At the GGA-PBEsol level, the (100) surface of NpNi2Ge2 in I4/mmm (8.0 Å film) (remark: not the ground state) shows a density of states within about 0.2 eV of the Fermi level of 1.947 states/eV per atom, a spin polarisation near the Fermi level of 73.80 % and a largest spin moment on one atom of 3.676 μB.
According to HSE03, the (10-10) surface of Y3Sb2S in P-3m1 (7.2 Å film) has a work function of 3.3 eV.
According to r2SCAN+rVV10, the point defect N_S in Na2CdSTe in P3m1, no. 156 (dopant: N, 25%) has a net spin moment of the cell of 1 μB and a largest spin moment on one atom of 0.785 μB.
According to r²SCAN, Sc4PtAu2Zn in R-3m, no. 166 has a lattice constant a of 4.728 Å, a lattice constant c of 23.28 Å, a density of 9.221 g/cm³, a mean distance to the nearest neighbour of 2.833 Å and a shortest distance between two atoms of 2.795 Å.